baddeleyite-type hafnium dioxide, Mg–Nb defect pair (Mg_Hf–Nb_Hf), charge -2, spin 1/2, about C1 symmetry, nucleus: Hf with 7 O at 2.05 to 2.25 Å, 3.39 Å from the atom with the most spin
functional: PBEsol on HSE06 geometries
Voronoi spin population of the atom: 0.014 electrons